With PBEsol on HSE06 geometries, we obtain for Si_C in 4H-silicon carbide (4H polytype, charge +1, spin 1/2, on the quasi-cubic site of C, about C1 symmetry, nucleus: C with 4 Si at 1.87 to 1.91 Å, 3.11 Å from the atom with the most spin, mean of 2 alike) a carbon-13 contact hyperfine coupling of 9.47 MHz, a ¹³C anisotropic hyperfine parameter b (A∥ = a + 2b) of 10.2 MHz and a net spin within the atom's Voronoi cell of 0.094 electrons.